DFT results

ZrSi5N8 (R-3m)
functional: PBEsol
remark: doubtful: it includes the strain energy of another functional's geometry
formation energy: -1.0 eV per atom

hexagonal Mo₂SSeTe₂ (No. 187), ordered, space group P6̄m2, 0% unlike pairs
functional: rev-vdW-DF2
formation energy: -0.5 eV per atom

monoclinic Ru₃NiSi₄ (No. 6)
functional: LDA (VWN)
density of states within about 0.2 eV of the Fermi level: 0.417 states/eV per atom

tetragonal Hf₃ZrO₈ (No. 111), -0.5% isotropic strain within the (001) plane
functional: PBEsol
remark: doubtful
hole mass (harmonic mean over directions): 1.208 m_e

hexagonal Si₃P₄ (No. 176), 1 GPa
functional: HSE06+D3(BJ)
calculated smallest direct gap: 0.631 eV

spinel LiTi₂O₄ (No. 227), +1.5% isotropic strain within the (001) plane
functional: GFN1-xTB (tight binding)
density of states within about 0.4 eV of the Fermi level: 0.508 states/eV per atom
energy relative to the unstrained cell: 1.750 meV/atom
mean in-plane stress, positive in tension: 2.156 GPa

tetragonal SnSiO₄ (No. 82), at the lattice parameters of GeSiO₄
functional: r²SCAN
calculated smallest direct gap: 4.537 eV

hexagonal Ba₃FeN₃ (No. 176), ε_biax = -4.5% in the (0001) plane, all other strains zero
functional: MACE-MPA-0 (machine-learned potential)
energy relative to the unstrained cell: 33.94 meV/atom
mean in-plane stress, positive in tension: -5.928 GPa

rhombohedral Zn₇S₄Se₃ (No. 160)
functional: optB88-vdW
formation energy: -0.8 eV per atom

zinc-blende InP (F-43m), +2.4% biaxial strain in the (001) plane, other dimensions held
functional: PBEsol
remark: doubtful: the gap is so narrow that the bands may be inverted
hole mass (harmonic mean over directions): 0.059 m_e
experiment: unstrained InP (F-43m): hole mass 0.56 m_e (300 K)

orthorhombic lead metastannate (No. 38), ε_biax = +2.25% in the (010) plane, all other strains zero
functional: LDA
remark: without LO-TO splitting
highest zone-center phonon frequency: 594 cm⁻¹

NiBr2, sheet
functional: LDA
electron affinity: 5.4 eV

tetragonal BiPb₂NbO₆ (No. 123)
functional: r²SCAN
volume: 15 Å³ per atom

rhombohedral Li₄NCl (No. 166), -2% isotropic strain within the (0001) plane
functional: PBEsol
calculated smallest direct gap: 1.986 eV

monoclinic SnGe₄Si₇ (No. 8)
functional: HSE06@PBE
calculated band gap: 0.7 eV

rhombohedral ZrSn₃S₈ (No. 166)
functional: r²SCAN
bulk modulus: 43 GPa

tetragonal Sr₂HfNbO₆ (No. 123)
functional: MACE-MPA-0 (machine-learned potential)
shear modulus (Hill average): 82.76 GPa
Young's modulus (Hill average): 212.2 GPa
Poisson's ratio (Hill average): 0.282
longitudinal speed of sound in a polycrystal: 6.490 km/s
transverse speed of sound in a polycrystal: 3.577 km/s
elastic Debye temperature: 493.3 K

Ga2AsBr (R3m)
functional: LDA
lowest optical phonon at the zone centre (negative if imaginary): 35.99 cm⁻¹

orthorhombic AgPdSi₂ (No. 63)
functional: PBE
density of states within about 0.2 eV of the Fermi level: 0.382 states/eV per atom

tetragonal GaAl₂Sb₃ (No. 119)
functional: LDA
bulk modulus: 56 GPa

orthorhombic InGaAlP₃ (No. 44)
functional: GFN1-xTB (tight binding)
shear modulus (Hill average): 33.39 GPa
Young's modulus (Hill average): 86.73 GPa
energy relative to the P3m1 (form 1) structure: -29.46 meV/atom

CsCl-type rubidium chloride, ε_biax = +1% in the (110) plane, all other strains zero
functional: PBEsol+SOC
calculated smallest direct gap: 4.888 eV
experiment: unstrained RbCl (rocksalt, Fm-3m): band gap 8.2 eV (80 K, direct, Γ15(3/2)-Γ1 interband threshold, optical absorption)

monoclinic In₂YAlN₄ (No. 6)
functional: PBEsol
volume: 15 Å³ per atom

Lu2Pd2Si (P4/mbm)
functional: PET-OMat-S (machine-learned potential)
elastic constant C44: 44.45 GPa
Poisson's ratio (Hill average): 0.353
longitudinal speed of sound in a polycrystal: 3.737 km/s
transverse speed of sound in a polycrystal: 1.782 km/s
elastic Debye temperature: 221.3 K